PBEsol predicts that RuRhCo3 (space group Cm) has a net spin moment of 0.6 Bohr magnetons per atom. r²SCAN predicts that neutral interstitial Y (Y(i)) in Pd9ZrY2 (space group P4/mmm) (24-atom supercell, referenced to the pure elements) (remark: doubtful) has a ΔEf of 7.5 eV. HSE06 gives La4Sr (space group I4/mmm) a calculated VBM–CBM gap of 0.0 eV. PBEsol predicts that a (100) slab of Sc5SbSe5 (approximately 12 Å thick, indexed in the ordered unit cell, with Bi on the outermost Sc sites) has a CBM depth below vacuum of 3.9 eV. r²SCAN gives the (010) surface of Zr3Zn4In2 (space group C2/m) (4.4 Å film) an E_vac − EF of 4.3 eV. r²SCAN gives the Al2CoIr(110) surface (space group P4/mmm) (4.1 Å thick) an E_vac − EF of 4.8 eV. PBEsol gives Zn substituting for Al in Cu2AlBS4 (space group I-4) (1 in 4) (remark: doubtful: the moment doesn't fit the electron count, so bands are partly filled on this k-mesh) a net spin magnetization integrated over the cell of 0.752 μ_B and a maximum site-projected spin moment of 0.063 μ_B. rev-vdW-DF2 predicts that Mo substituting for Nb (site 1 of 4) in Ta2Nb4As3P3 (space group Cm) (1 in 12) has a D(E) averaged from about 0.4 eV below to about 0.4 eV above EF of 0.276 states/eV per atom. LDA predicts that the CuScOS(11-20) surface (space group R-3m) (5.4 Å thick) has a valence band maximum below the vacuum level of 4.6 eV. PBEsol predicts that Mg-site Ta (Ta(Mg)) in VMg2O4 (space group Fd-3m) (1 in every 8 substituted) has a D(E) averaged from about 0.4 eV below to about 0.4 eV above EF of 0.354 states/eV per atom, a spin polarization near the Fermi level of 96.33 %, a net spin magnetization integrated over the cell of 7 μ_B and a maximum site-projected spin moment of 1.364 μ_B. N12 gives Ga8Te5Se3 (space group Pm) (remark: doubtful: it includes the strain energy of another functional's geometry) a formation enthalpy of -0.4 eV per atom. r2SCAN+rVV10 predicts that Ge2BiSb3Se8 (space group Pm) has an average distance from Bi to its 6 nearest neighbors of 2.947 angstrom and an average distance from Sb to its 6 nearest neighbors of 2.897 angstrom. rVV10 gives neutral interstitial Sn (Sn(i)) in SnGeSe3 (space group P21/c) (40-atom supercell, referenced to the pure elements) a ΔEf of 0.7 eV. rev-vdW-DF2 gives Sn4S3Se3Te2 (space group Pm) a mean atomic volume of 26 Å^3/atom. SG4 gives a (010) slab of Pd2Y7S2 (thickness ≈ 15 Å, indices referred to the ordered cell) an E_vac − EF of 3.6 eV. r2SCAN+SOC predicts that the InPt2Ba2(010) surface (space group C2/c) (12.4 Å thick) (remark: doubtful: it includes the strain energy of another functional's geometry) has a surface energy γ of 0.8 J m-2. PBEsol predicts that the Al3IrNb2(10-10) surface (space group P63/mmc) (4.5 Å thick) (remark: doubtful) has a D(E) averaged from about 0.2 eV below to about 0.2 eV above EF of 1.083 states/eV per atom. PBEsol predicts that the neutral Pd vacancy (V(Pd)) (site 1 of 2) in Pd6PtCr (space group P4/mmm) (32-atom supercell, referenced to the pure elements) has a ΔEf of 1.6 eV. PBEsol predicts that a (001) slab of SnNi5As2 (approximately 11 Å thick, indexed in the ordered unit cell, with Sb on the outermost As sites) has an E_vac − EF of 4.6 eV. r²SCAN gives the CdMgTe2(010) surface (space group C2/m) (6.3 Å thick) a calculated VBM–CBM gap of 0.0 eV. MACE-MPA-0 (machine-learned potential) predicts that Cu3AuLi16 (space group I4/m) has a mean atomic volume of 16 Å^3/atom. HSE06 gives the neutral Fr vacancy (V(Fr)) in Tl2FrCl3 (space group I4/mmm) (supercell size: 30 atoms) a calculated width of the largest electronic gap close to EF of 4.064 eV and a calculated highest occupied to lowest unoccupied eigenvalue gap of 0.000 eV. PBEsol gives Cu-site Ni (Ni(Cu)) in CuAuSrSi2 (space group I-4m2) (1 in every 5 substituted) a D(E) averaged from about 0.4 eV below to about 0.4 eV above EF of 0.370 states/eV per atom. r2SCAN+rVV10 gives a two-dimensional crystal of TlOCl (space group Pmmn) (2-layer-thick film) a valence band maximum below the vacuum level of 7.8 eV.